Simulation summary

cubic ordered NaBr0.25Cl0.75 (Pm-3m, cubic); SOGGA; formation energy referenced to the Fm-3m phases of NaBr and NaCl 9.348 meV per atom